DFT results

1. SiO₂(101) surface in the α-cristobalite phase with a silanol number of 4.9 OH/nm² (single silanols), etch step (*O)3Ge(OH) + HF(g) → (*O)3GeF + H2O(g) (HF replacing OH; Ge in place of the reacting Si atom), computational cell spanning 1.63 nm² in the surface plane: r²SCAN+rVV10 vacuum-referenced highest occupied eigenvalue of the slab prior to the step -8.33 eV, slab LUMO energy vs. vacuum before the reaction step -1.97 eV, dipole change Δμ per cell along the outward surface normal (TS minus starting surface) 0.12 e Å
2. H-terminated Si(110) (one H per surface Si atom), etch step (*Si)(*SiH)2SiH + NH3(g) → (*SiH)2SiH(NH2) + *SiH (NH3 breaking the Si-Si back bond), computational cell spanning 1.25 nm² in the surface plane: r²SCAN+rVV10 (remark: its k-points omit Γ, so the gap may be too wide) vacuum-referenced highest occupied eigenvalue of the slab prior to the step -5.31 eV, slab LUMO energy vs. vacuum before the reaction step -3.23 eV